optB88-vdW//rev-vdW-DF2 predicts that the reaction Ru(MeCp)* + O* → Ru* + cyclo[C(CH3)(O)CHCHCHCH]* on Ru(0001) (remark: this method puts whole depositions too far uphill) has a reaction energy (each species adsorbed separately) of 1.54 eV.